* Cd2HgSe3 (Cc): MACE-MPA-0 (machine-learned potential) (remark: without LO-TO splitting) ω_max(Γ) 163 1/cm
* TaVN₂ (P31m): SevenNet-0 (machine-learned potential) (remark: without LO-TO splitting) ω_max(Γ) 594 1/cm